DFT results

TiSi₂ (space group Fddd), He at a vacancy trap on the Si sublattice, He next to 1 Ti; r²SCAN+rVV10 on rescaled r²SCAN geometries (remark: not checked against measurements); binding energy of interstitial He to the vacancy (positive if they attract, without zero-point energy) 2.70 eV; binding energy of interstitial He to the vacancy (positive if they attract, with zero-point energy from r2SCAN) 2.73 eV
TaN (space group P-6m2), He trapped at a vacancy of Ta, He next to 6 N and 8 Ta; RPBE on rescaled r²SCAN geometries (remark: not checked against measurements); binding energy of interstitial He to the vacancy (positive if they attract, without zero-point energy) 3.91 eV; binding energy of interstitial He to the vacancy (positive if they attract, with zero-point energy from r2SCAN) 3.98 eV
ScAl₃ (space group Pm3̄m), He at a vacancy trap on the Sc sublattice, He next to 12 Al; DFT-r2SCAN (remark: not checked against measurements); binding energy of interstitial He to the vacancy (positive if they attract, without zero-point energy) 2.27 eV; binding energy of interstitial He to the vacancy (positive if they attract, with zero-point energy) 2.29 eV
W (space group Im3̄m), He bound to a monovacancy, He next to 14 W; RPBE on rescaled r²SCAN geometries (remark: not checked against measurements); binding energy of interstitial He to the vacancy (positive if they attract, without zero-point energy) 4.78 eV; binding energy of interstitial He to the vacancy (positive if they attract, with zero-point energy from r2SCAN) 4.78 eV